Computed values

Calculations on an Al–La defect pair (Al_Hf–La_Zr) in ordered Hf0.5Zr0.5O2 (Pc) (polar orthorhombic phase, Hf and Zr in alternate (001) planes, charge -1, spin 1/2, about C1 symmetry, nucleus: O with 2 Zr at 2.04 to 2.17 Å and 1 Hf at 2.13 Å, 4.57 Å from the atom with the most spin) with HSE06 (remark: this charge is never the stable one) yield a Fermi contact hyperfine coupling a_iso of ¹⁷O of -6.21 MHz, an A_dip(¹⁷O) (A∥ = A_iso + 2A_dip) of -5.44 MHz, a C_Q(¹⁷O) of 1.42 MHz, an EFG asymmetry parameter η of 0.72, a net spin within the atom's Voronoi cell of 0.030 electrons and a spin-up minus spin-down s occupation in the atom's PAW sphere of 0.001 electrons.
With r²SCAN on r²SCAN+rVV10 geometries, we obtain for γ-InSe:Sn (R3m) with 2% of In replaced by Sn (3.4 × 10^20 cm^-3) (bulk layered crystal, periodic array of neutral dopants, site beside 3 Se and 1 In (in its layer's upper half, along z), at the undoped r2SCAN+rVV10 lattice, site symmetry m, no spin-orbit coupling) (remark: not checked against measurements; another form is close in energy, and other methods may prefer it; its carriers are neither clearly free nor bound) a computed VBM-referenced mean energy of the in-gap impurity band (IB) for majority spin of 0.76 eV, a computed lower edge of the majority-spin in-gap impurity band relative to the VBM of 0.57 eV, a computed top of the majority-spin in-gap impurity band relative to the VBM of 0.79 eV, a fractional occupation of the majority-spin impurity band in the band gap of 100 %, a Sn contribution to the majority-spin impurity band in the band gap of 19 % and a contribution of the atoms neighboring Sn to the majority-spin in-gap impurity band of 47 %.
With r²SCAN+rVV10, we obtain for a Cl atom (bonded to Mo, and to Zr of the surface; one of 2 alike) of intact adsorbed MoOCl4 on hydroxylated m-ZrO2(-111) slab with 4.5 bridge-bonded OH per nm² of surface (at a coverage of 0.75/nm²) (remark: a bond of the surface opens) a length of the Cl–Mo bond of 2.60 Å, a bond length between adsorbate Cl and surface Zr of 2.64 Å and a Δz above the uppermost heavy atom of the adsorbate-free surface of 1.4 Å.
Calculations on a free-standing 0.43 nm thick (10-11) film of NbSi2 (P6222) (11 atomic layers, both faces Si-terminated and cut 0.67 Å above the next Si layer, 300 K, current along [1-210]) with RPBE on rescaled r²SCAN geometries (remark: not checked against measurements; the relaxation wasn't fully converged; functionals differ widely on its moments; very sensitive to the Fermi level) yield a ballistic Landauer conductance per unit width at μ − E_F = -0.2 eV of 2.40 G₀/nm, a ballistic Landauer conductance per unit width at μ − E_F = -0.1 eV of 2.10 G₀/nm, a ballistic Landauer conductance per unit width at μ − E_F = +0.1 eV of 2.05 G₀/nm and a ballistic Landauer conductance per unit width at μ − E_F = +0.2 eV of 1.88 G₀/nm.
Calculations on Ir-site Y in amorphous Ir45Ta55 (average over sites) with r2SCAN (remark: not checked against measurements; a learned potential made the glass; only 2 sites gave a value) yield a ΔE_sub, reference: bulk Y, bulk Ir of 2.51 eV.
With optB88-vdW//rev-vdW-DF2, we obtain for the reaction SiHCl3* → SiCl3* + H* on Ni/Si-terminated NiSi(111) precovered with 1.9 (EtCp) per nm² (surface cell area 1.54 nm²) (remark: the same calculation in rev-vdW-DF2 missed its lab check on clean surfaces' barriers; the saddle is mainly another motion than the bond's breaking) a transition-state energy relative to the adsorbed reactant of 0.36 eV.
With rev-vdW-DF2, we obtain for the CH3CH2OH* → CH3CH2O* + H* step on the (0001) facet of Ru precovered with 1.3 DMPD per nm² (1.59 nm² cell, dmpd: 2,4-dimethylpentadienyl) (remark: this method missed its lab check on clean surfaces' barriers) a transition-state energy relative to the adsorbed reactant of 0.59 eV and an E_TS − E(separately adsorbed products) of 1.25 eV.
With r²SCAN+rVV10, we obtain for an O-site vacancy defect within a 180° ferroelectric domain wall lying in the (11-20) plane of wurtzite ZnO (armchair-type IDB, defect with net charge 0e, defect coverage of one per 116 Å², planar wall displacement) (remark: not checked against measurements) an activation energy for the domain wall to step through the defect (easier direction) of 0.939 eV, a barrier to the wall stepping through the defect in the less favorable direction of 0.939 eV, a maximum cumulative energy rise as the domain wall passes the defect, easier direction of 1.072 eV, an E_a for domain-wall motion past the defect (overall, hard direction) of 1.072 eV and a domain-wall motion barrier without the defect, for the same wall area of 0.975 eV.